Simulation summary

We ran r2SCAN+rVV10 on the etch step (*Ge)(*GeH)2GeBr + Br(g) → (*GeH)2GeBr2 + *Ge• (Br• breaking the Ge-Ge back bond) on H-terminated Ge(110) with one H per top-layer Ge atom (1.36 nm² slab cell) and found that its Ge-Br distance of the newly formed bond in the product is 2.34 Å.